Simulation summary

tetragonal Na2BeAs2 (P-421m)
functional: HSEsol
calculated band gap: 1.11 eV

rhombohedral zinc phosphorus triselenide (Zn2P2Se6) (R-3)
functional: r²SCANh
calculated band gap: 2.26 eV

orthorhombic RbFe2F6 (Imma)
functional: PBE
calculated band gap: 0.00 eV

tetragonal KAuSe2 (P4/mbm)
functional: HSEsol
calculated band gap: 1.65 eV

SrBe2Si2 (I4/mmm)
functional: PBE
calculated band gap: 0.00 eV

SrCa2Br6 (Pbcn)
functional: HSE06
calculated band gap: 5.66 eV

LiReO4 (F-43m)
functional: r²SCAN+U
calculated band gap: 4.90 eV

trigonal Ba2ScNbO6 (P-3m1)
functional: HSE06
calculated band gap: 4.15 eV